1. Sc4GaN5 (space group R-3m), lattice parameters set to Sc4InN5 values: DFT-LDA average nearest-neighbor distance ⟨dNN⟩ 2.230 Å, average Ga-site bond length (6 nearest neighbors) 2.189 Å
2. BaCaRu2O6 (space group P4/mmm), lattice parameters set to BaPbRu2O6 values: GGA-PBE average nearest-neighbor distance ⟨dNN⟩ 2.154 Å, average Ca-site bond length (12 nearest neighbors) 2.776 Å
3. Zn5Se3Te2 (space group Imm2), +2% uniaxial strain along [001], other dimensions held: r²SCAN average nearest-neighbor distance ⟨dNN⟩ 2.504 Å, min. Zn–1NN distance 2.468 Å, longest Zn bond length in the first coordination shell 2.653 Å
4. MnNiAgCd (space group P4mm): GGA-PBE average nearest-neighbor distance ⟨dNN⟩ 2.723 Å, cell parameter a 3.311 Å, average Cd-site bond length (12 nearest neighbors) 2.894 Å
5. GeSi2N4 (space group Pm), under uniaxial strain of +3% in the [010] direction, other dimensions fixed: GGA-PBEsol average nearest-neighbor distance ⟨dNN⟩ 1.762 Å, min. Si–1NN distance 1.731 Å, longest Si bond length in the first coordination shell 1.793 Å
6. In2Ga3AlSb6 (space group P3m1), +3% shear strain between [1-100] and [11-20]: GGA-PBE average nearest-neighbor distance ⟨dNN⟩ 2.716 Å, min. Ga–1NN distance 2.685 Å, longest Ga bond length in the first coordination shell 2.752 Å
7. W2Re2SSe7 (space group P3m1), lattice parameters set to W2Sn2SSe7 values: rev-vdW-DF2 average nearest-neighbor distance ⟨dNN⟩ 2.549 Å, average Re-site bond length (6 nearest neighbors) 2.517 Å
8. YGaN2 (space group R-3m), on the lattice of ScGaN2: GGA-PBEsol average nearest-neighbor distance ⟨dNN⟩ 2.142 Å, average Y-site bond length (6 nearest neighbors) 2.254 Å